Computed values

crystal	case	method	remark	result
Ga dangling bond (backed by two As and one O) with Si in place of the Ga near the interface of Al2O3 on cation-terminated In0.5Ga0.5As(001)	0.3 Å inside In0.5Ga0.5As from interface 2, where its bottom cation-terminated (001) surface meets Al2O3	DFT-HSE06	one site in one model	net spin moment (charge state +1) 1 μB; length of the Si atom's shortest bond, to O (charge state +1) 1.623 Å; intrinsic atomic orbital (IAO) charge of the Si atom (charge state +1) 0.71 e; largest Hirshfeld spin of one atom, on Si (charge state +1) 0.50 μB
substitutional aluminum on the silicon site in the vicinity of the polar-face 4H-SiC/SiO2 interface	0.6 Å into 4H-SiC from interface 1, the Si face (0001) against SiO2, site bonded to 3 C + 1 O	DFT-HSE06	one site in one model	net spin moment (charge state -1) 0.00 μB; length of the Al atom's shortest bond, to O (charge state -1) 1.765 Å; intrinsic atomic orbital (IAO) charge of the Al atom (charge state -1) 0.96 e
V_S carrying 2 extra H atoms near the amorphous HfO2/single-layer WS2 interface	1.5 Å inside the WS2 monolayer, measured from interface 1	HSE06+D3(BJ)	one site in one model; the passivant doesn't stay bonded at the defect; its depth differs with its charge	net spin moment (charge state +1) 1 μB; largest Hirshfeld spin of one atom, on W (charge state +1) 0.49 μB
an Al vacancy near the interface of pseudomorphic Al0.5Ga0.5N on GaN(0001)	1.0 Å into the Al0.5Ga0.5N from interface 2, the N face, (000-1), of GaN against Al0.5Ga0.5N, at a site bonded to 4 N	DFT-HSE06	one site in one model; a broken-symmetry spin state	net spin moment (charge state +1) 0.00 μB; shortest distance across the vacancy, N-N (charge state +1) 3.56 Å; largest Hirshfeld spin of one atom, on N (charge state +1) 0.76 μB
interstitial O near the interface of amorphous HfO2 on amorphous In2O3	1.7 Å into the amorphous HfO2 from interface 2, bonded to 2 In + 1 O at charge +2, bonded to 2 Hf + 1 In at charge -2	DFT-HSE06	one site in one model; the defect moves or rebonds away from this site	net spin moment (charge state -1) 1 μB; length of the O atom's shortest bond, to Hf (charge state -1) 2.033 Å; intrinsic atomic orbital (IAO) charge of the O atom (charge state -1) -0.81 e; largest Hirshfeld spin of one atom, on O (charge state -1) 0.53 μB
oxygen interstitial close to the amorphous HfO2/amorphous InGa3Zn2O8 interface	a-HfO2, 2.5 Å from interface 1, neighbours 2 Hf + 1 O at q = +2, 3 Hf + 1 Zn at q = -2	DFT-HSE06	one site in one model; the defect moves or rebonds away from this site	net spin moment (charge state -1) 1 μB; length of the O atom's shortest bond, to Zn (charge state -1) 1.943 Å; intrinsic atomic orbital (IAO) charge of the O atom (charge state -1) -0.92 e; largest Hirshfeld spin of one atom, on O (charge state -1) 0.48 μB
Si on Hf's site near the interface of HfO2 on Si(001)	2.4 Å into amorphous HfO2 from interface 2, the lower (001) face of Si against HfO2, site bonded to 7 O	DFT-HSE06	one site in one model	net spin moment (charge state 0) 0.00 μB; length of the Si atom's shortest bond, to O (charge state 0) 1.637 Å; intrinsic atomic orbital (IAO) charge of the Si atom (charge state 0) 1.72 e
Al substituting for Ga near the pseudomorphic Al0.25Ga0.75N/GaN(0001) interface	depth 1.0 Å in GaN, interface 1 = Ga-polar (0001) GaN meeting Al0.25Ga0.75N, 4 N nearest neighbours	DFT-HSE06	one site in one model	net spin moment (charge state 0) 0.00 μB; length of the Al atom's shortest bond, to N (charge state 0) 1.895 Å; intrinsic atomic orbital (IAO) charge of the Al atom (charge state 0) 1.08 e
Hf substituting for Zn near the a-HfO2/a-InGaZn4O7 interface	within a-InGaZn4O7, 7.0 Å beyond interface 1, first shell of 4 O	DFT-HSE06	one site in one model	net spin moment (charge state +2) 0.00 μB; length of the Hf atom's shortest bond, to O (charge state +2) 2.037 Å; intrinsic atomic orbital (IAO) charge of the Hf atom (charge state +2) 1.61 e
one O atom on free-standing monolayer h-BN with a four-atom hole (one N and its three neighbours) whose 6 rim atoms are replaced by O	at the saddle point for passage through the sheet	HSE06-D3(BJ) on r²SCAN+rVV10 geometries	the top is that of leaving the landing site, not of the opening itself; changing places with one of the sheet's atoms may be far easier	net spin moment 2 μB; calculated gap between the filled and empty levels at Γ (in a periodic sheet of 68 atoms) 3.75 eV
an In vacancy near the interface of Al2O3 on In-terminated InP(001)	6.5 Å into the InP from interface 1, the upper cation-terminated (001) face of InP against Al2O3, at a site bonded to 4 P	DFT-HSE06	one site in one model	net spin moment (charge state -3) 0.00 μB; shortest distance across the vacancy, P-P (charge state -3) 3.59 Å
an O vacancy with added H near the interface of SiO2 on Si0.75Ge0.25(001) strained to Si	5.6 Å into the amorphous SiO2 from interface 1	DFT-HSE06	one site in one model	net spin moment (charge state 0) 1 μB; length of the H atom's shortest bond, to Si (charge state 0) 1.469 Å; intrinsic atomic orbital (IAO) charge of the H atom (charge state 0) -0.19 e; largest Hirshfeld spin of one atom, on Si (charge state 0) 0.62 μB
near-interface Si vacancy, HfO2/SiO2 on (110) Si	6.5 Å into the Si from interface 4, the lower (110) face of Si against SiO2, at a site bonded to 4 Si	DFT-HSE06	one site in one model	net spin moment (charge state -2) 0.00 μB; shortest distance across the vacancy, Si-Si (charge state -2) 2.46 Å
interstitial H near the SiO2/Al0.25Ga0.75N interfaces on both polar faces	0.0 Å into the amorphous SiO2 from interface 2, the N face, (000-1), of Al0.25Ga0.75N against SiO2, bonded to 1 O at charge +1, bonded to 1 N at charge -1	DFT-HSE06	one site in one model; the H stays a proton, with its electrons on the stack's own atoms	net spin moment (charge state 0) 1 μB; length of the H atom's shortest bond, to N (charge state 0) 1.018 Å; intrinsic atomic orbital (IAO) charge of the H atom (charge state 0) 0.32 e; largest Hirshfeld spin of one atom, on Ga (charge state 0) 0.67 μB
O vacancy with 2 neighboring O replaced by 2 N, near the a-Al2O3/a-InGaZnO4 interface	depth in a-Al2O3 = 1.2 Å, relative to interface 1	DFT-HSE06	one site in one model	net spin moment (charge state +5) 3 μB; largest Hirshfeld spin of one atom, on N (charge state +5) 1.40 μB
one Si atom on free-standing graphene with a six-atom hole (one ring)	where it lands	RPBE-D3(0) on r²SCAN+rVV10 geometries	the spin state depends on the k-mesh	net spin moment 0.00 μB; size of the largest atomic moment that opposes the main one (in its PAW sphere) 0.52 μB; size of the largest atomic moment (in its PAW sphere) 0.53 μB